compound & space group & system & functional & theoretical widest gap in the density of states around E$_{F}$ [eV] & theoretical E$_{LUMO}$ − E$_{HOMO}$ [eV] \\
\hline
Zn$_{3}$S$_{2}$Se & Cm & +1.2% biaxial strain in the (11-20) plane ({110} of the parent cubic lattice) & DFT-HSE06 & 2.408 & 2.408 \\